Computed values

tetragonal HfO₂, uniaxial strain ε = +1% along [001] by PET-OMat-S (machine-learned potential) -> E_strain 0.914 meV/atom, σ (uniaxial, tension positive) 2.509 GPa
AgInI₂ (silver indium iodide) (space group I4/mcm), ε_biax = +1% in the (110) plane by MACE-MPA-0 (machine-learned potential) -> E_strain 0.701 meV/atom, mean biaxial stress (tension positive) 0.312 GPa
TiTaGe2Si2 (space group F222), +0.8% biaxial strain in the (001) plane by MACE-MPA-0 (machine-learned potential) -> E_strain 2.085 meV/atom, mean biaxial stress (tension positive) 2.705 GPa
ordered MgSn₀.₅Si₀.₅N₂ (space group I4̄), ε_biax = +3% in the (001) plane by PBEsol -> E_strain 8.475 meV/atom, mean biaxial stress (tension positive) 3.614 GPa
LiBiTi₂O₆ (lithium bismuth titanium oxide) (space group R3), ε_biax = +1.5% in the (0001) plane by PET-OMAD-S (machine-learned potential) -> E_strain 4.123 meV/atom, mean biaxial stress (tension positive) 3.893 GPa
Ir-Cu-Al compound IrCu₃Al₈ (space group C222), +3% biaxial strain in (001), no Poisson relaxation by r2SCAN (remark: doubtful) -> E_strain 22.29 meV/atom
B2 NiAl, ε_biax = +1.5% in the (001) plane by MACE-MPA-0 (machine-learned potential) -> E_strain 2.713 meV/atom, mean biaxial stress (tension positive) 2.432 GPa
ordered PbSe₀.₂₅S₀.₇₅ (space group Pm3̄m), ε_biax = +2.4% in the (001) plane by PBE -> E_strain 12.37 meV/atom, mean biaxial stress (tension positive) 2.792 GPa